Calculated properties

DFT-r2SCAN predicts that BaAgPdZn2 (F222, No. 22) has a mean atomic volume of 22.0 Å³/atom.
r²SCAN+rVV10 predicts that CsCuF3 (P4/mbm, No. 127) has a largest on-site spin moment of 0.774 μ_B.
DFT-PBEsol predicts that TiV3Ru2Si4 (Amm2) has a mean atomic volume of 13.5 Å³/atom.
SevenNet-l3i5 (machine-learned potential) gives a Zr2Pt3Si4(110) slab (Cmce, No. 64) (7.6 Å thick film) an E_surf of 1.25 J/m^2.
r²SCAN+rVV10 predicts that a gallium atom occupying a zinc lattice site (Ga_Zn) in Cd4ZnO5 (R3m, No. 160) (sublattice concentration 1/4) has a substitution energy E_sub of -1.21 eV.
DFT-r2SCAN gives Y2Rh3Cu (R-3m, No. 166) an a-axis length of 5.403 Å and a unit-cell parameter c of 12.25 Å.
PET-OMat-S (machine-learned potential) predicts that a neutral vacant phosphorus site (Va_P) in Hf3P (Cmcm, No. 63) (Hf-rich limit, 24-atom supercell) has an E_form of 1.21 eV.
HSE06+D3(BJ) gives AgBrCl (P2_1/m, No. 11) an electronic density of states near the Fermi level (within about 0.2 eV) of 0.617 states/eV per atom.
DFT-HSE06 gives a silicon atom occupying an aluminum lattice site (Si_Al) in AlTaC2 (P3m1, No. 156) (sublattice concentration 1/9) (remark: doubtful: it includes the strain energy of another functional's geometry) a substitution energy E_sub of 0.36 eV.
PBEsol+DMFT gives Ba2SrRuO6 (I4/m) (remark: not the ground state) a maximum PM-phase persistent d-shell moment of 1.484 μ_B and a highest instantaneous on-site magnetic moment of the d electrons of 2.119 μ_B.
DFT-HSE06 gives Cd2Zn5S5Se2 (R3m, No. 160) a calculated maximum gap around the Fermi energy of 2.435 eV and a calculated electronic gap between occupied and empty levels of 2.435 eV.
DFT-PBEsol predicts that HoFe3BC (P6_3/mmc, No. 194) has a magnetization M of 1.04 μB/atom.